Simulation summary

At the DD-PBE0 on HSE06 geometries level, a hafnium–zinc defect pair (Hf_Al–Zn_Al) in AlN (charge -1, spin 1/2, about Cs symmetry, nucleus: Al with 4 N at 1.87 to 1.91 Å, 3.26 Å from the atom with the most spin) shows an aluminum-27 nuclear quadrupole coupling eQV_zz/h of 3.45 MHz and an atomic spin population (Voronoi partitioning) of 0.011 electrons. According to r2SCAN on HSE06 geometries, a technetium dopant on an aluminum site (Tc_Al) in alpha-Al₂O₃ (R3̄c) (charge +1, spin 3/2, about C3 symmetry, nucleus: Al with 6 O at 1.85 to 1.98 Å, 3.52 Å from the atom with the most spin, mean of 3 alike) has an aluminum-27 nuclear quadrupole coupling eQV_zz/h of -1.50 MHz and an atomic spin population (Voronoi partitioning) of 0.003 electrons.